First-principles data

We ran DFT-PBE on a RuIr(11-20) slab (No. 166) (8.1-Å-thick slab) and found that its work function is 4.54 eV.
When a neutral Si monovacancy (V_{Si}) (site 2 of 2) in GeSi3O8 (No. 5) (cell size N_atoms = 24) is calculated with LAK, the net spin moment of the cell is 4 μB and the largest spin moment on one atom is 0.872 μB.